SiO2 on Si(001) under 1.5% biaxial tension, interstitial H (charge +1; 4.7 Å into the amorphous SiO2 from the interface; nearest its centre are H at 0.0 Å, O at 1.0 Å and O at 1.4 Å) in a stack
functional: PBEsol on HSE06 geometries
remark: atoms' shifts narrowly missed their lab check; one small model of the interface
defect-induced initial-state O 1s core-level shift for one atom 1.0 Å from the defect center: 2.99 eV
defect-induced initial-state O 1s core-level shift for one atom 1.4 Å from the defect center: 1.86 eV
defect-induced initial-state Si 2p core-level shift for one atom 2.3 Å from the defect center: 1.47 eV
defect-induced initial-state O 1s core-level shift for one atom 2.3 Å from the defect center: 1.31 eV
defect-induced Si 2p XPS binding energy shift in the initial-state approximation for the one atom of the lower-valued of 2 types located 2.4 Å from the center of the defect: 1.25 eV
defect-induced ΔE_B(Si 2p) (initial state, one atom 2.4 Å from the defect center, higher of 2 distinct values there): 1.40 eV

TiN(001)/m-HfO2(010)/TiN(001) (+3.7 O/nm²), interstitial O (2.0 Å into the monoclinic HfO2(010) from the electrode's outer plane; nearest its centre are O at 0.0 Å, Hf at 2.0 Å and Ti at 2.1 Å) in a stack
functional: PBEsol on r2SCAN geometries
remark: atoms' shifts narrowly missed their lab check; one small model of the interface; includes a wider rearrangement of the stack
defect-induced O 1s XPS binding energy shift in the initial-state approximation for the one atom of the lower-valued of 2 types located 2.6 Å from the center of the defect: 0.09 eV
defect-induced ΔE_B(O 1s) (initial state, one atom 2.6 Å from the defect center, higher of 2 distinct values there): 0.22 eV
defect-induced initial-state N 1s core-level shift for one atom 2.8 Å from the defect center: 0.04 eV
defect-induced initial-state O 1s core-level shift for one atom 3.0 Å from the defect center: 0.03 eV
defect-induced initial-state O 1s core-level shift for one atom 3.2 Å from the defect center: -0.05 eV
defect-induced initial-state O 1s core-level shift for one atom 3.3 Å from the defect center: 0.07 eV

(001)-oriented monoclinic HfO2 on amorphous SiO2, O vacancy with added 2 H (charge +4; 0.9 Å into the amorphous SiO2 from the interface; nearest its centre are H at 1.0 Å, O at 1.5 Å and O at 1.8 Å) in a stack
functional: PBEsol on HSE06 geometries
remark: atoms' shifts narrowly missed their lab check; one small model of the interface; includes a wider rearrangement of the stack; atoms move off their sites; the passivant doesn't stay bonded at the defect; the defect has rebonded away from its first site
defect-induced initial-state O 1s core-level shift for one atom 4.4 Å from the defect center: 0.48 eV
defect-induced initial-state O 1s core-level shift for one atom 4.5 Å from the defect center: 1.40 eV
mean initial-state O 1s core-electron binding energy shift (ΔCEBE) induced by the defect on 2 atoms lying 4.6 Å from its centre: 1.14 eV
defect-induced initial-state Si 2p core-level shift for one atom 4.6 Å from the defect center: 1.79 eV
mean initial-state O 1s core-electron binding energy shift (ΔCEBE) induced by the defect on 2 atoms lying 4.7 Å from its centre: 1.46 eV
defect-induced initial-state Si 2p core-level shift for one atom 4.7 Å from the defect center: 1.84 eV

SiO2 on the polar planes of SiC (4H polytype), interstitial H (charge +1; at the interface at the C face (000-1) of 4H-SiC; nearest its centre are H at 0.0 Å, C at 1.1 Å and Si at 1.8 Å) in a stack
functional: PBEsol on HSE06 geometries
remark: atoms' shifts narrowly missed their lab check; one small model of the interface
defect-induced initial-state O 1s core-level shift for one atom 2.7 Å from the defect center: 0.64 eV
defect-induced initial-state C 1s core-level shift for one atom 2.8 Å from the defect center: 0.73 eV
defect-induced initial-state C 1s core-level shift for one atom 2.9 Å from the defect center: 0.55 eV
defect-induced initial-state Si 2p core-level shift for one atom 2.9 Å from the defect center: 0.85 eV
defect-induced initial-state O 1s core-level shift for one atom 3.0 Å from the defect center: 0.78 eV
defect-induced initial-state Si 2p core-level shift for one atom 3.2 Å from the defect center: 0.51 eV